DFT results

Compound	Symmetry	Case	Theory	Nearest N–Mo separation [Å]
Mo	#229	Al_Mo-N_i pair, 108-site supercell, pair separation 2.37 Å, 2 common host neighbors, N coordinated by 5 Mo	r2SCAN	1.92